Compound; Symmetry; Theory; Total magnetic moment per atom [μB/atom]
CaCu3Si3GeO12; R-3, #148; r2SCAN+rVV10; 0.15